compound & symmetry & theory & result \\
\hline
C4H12Co2N2O8P2 & P-1 & r2SCAN+U+rVV10 & electron effective mass along a direction 12° from [001] 18 m0; effective electron mass at 15° to the a direction 21 m0 \\
Ba2AlCrTe5 & Cmc2_1 & r2SCAN+rVV10 & electron effective mass me* along the a direction 0.46 m0; electron mass parallel to the c-axis 0.77 m0 \\
Rb2Sn2SeS2 & C2/m & r2SCAN+rVV10 & effective electron mass at 4° to the a direction 0.67 m0; electron effective mass along b 0.96 m0; effective electron mass at 4° to the ab-plane normal 2.4 m0 \\
TaO(PO4) & Cc & DFT (r2SCAN) & conduction-band effective mass at 3° from [101] 0.48 m0; conduction-band effective mass at 3° from [10−1] 1.4 m0; electron effective mass along b 6.6 m0 \\